Simulation summary

| formula | space group | theory | remark | energy of formation [eV/atom] |
|---|---|---|---|---|
| AgSSeTl | I2₁2₁2₁, No. 24 | hybrid DFT (HSE06) | - | -0.2 |
| CHf₃O₂ | I4/mmm, No. 139 | WC | doubtful: it includes the strain energy of another functional's geometry | -1.9 |
| BaCoMnP₂ | I4̄m2, No. 119 | DFT (PBEsol) | - | -0.9 |
| Al₂AsCuS₂ | I4̄m2, No. 119 | hybrid DFT (HSE06) | - | -0.8 |
| AlBa₂O₆V | Fm3̄m, No. 225 | DFT (r2SCAN) | - | -3.1 |
| ordered CaHf₀.₅Zr₀.₅Sb₁.₅P₀.₅ | Pm, No. 6 | DFT (PBEsol) | - | -0.9 |
| delafossite CuO₂Sc | R3̄m, No. 166 | RPA@r2SCAN | - | -2.6 |
| CNiRh₂Zn | P4/mmm, No. 123 | rev-vdW-DF2 | - | -0.1 |
| CaZrCo2 | P4/mmm | RPA@PBEsol | doubtful: it includes the strain energy of another functional's geometry | 0.1 |
| InNiY₂ | P4/mmm, No. 123 | MACE-MPA-0 (machine-learned potential) | - | -0.4 |
| CFe₂Ga₂Y | P4/mmm, No. 123 | DFT (LDA) | - | -0.5 |
| Zr2InC MAX phase | P63/mmc | DFT (r2SCAN) | - | -0.9 |